1. Si(100)-(2×1):OH,H with one OH and one H per dimer and the OH groups aligned along one side of the row, reaction O-H* + Sn(NMe2)4 → O-Sn(NMe2)3* + HNMe2 (first ligand exchange), slab model with a 1.18 nm² lateral cell: r²SCAN+rVV10 H-N distance at the transition state (a bond that the reaction forms) 1.38 Å, Sn-O distance at the transition state (a bond that the reaction forms) 2.69 Å, O-H distance at the transition state (a bond that the reaction breaks) 1.12 Å, Sn-N distance at the transition state (a bond that the reaction breaks) 2.12 Å, lower bound on the transition state's imaginary frequency 250 cm-1
2. amorphous SiO2 with 4.1 OH per nm², reaction O-H* + O-P(NMe2)2* → (O)2P(NMe2)* + HNMe2 (later ligand exchange; following O-H* + P(NMe2)3 → O-P(NMe2)2* + HNMe2; the grafted P is bonded to one O of the surface), 1.45 nm² cell: r²SCAN+rVV10 (remark: one patch of a glass that a learned potential made) H-N distance at the transition state (a bond that the reaction forms) 1.02 Å, P-O distance at the transition state (a bond that the reaction forms) 2.03 Å, O-H distance at the transition state (a bond that the reaction breaks) 2.32 Å, P-N distance at the transition state (a bond that the reaction breaks) 2.72 Å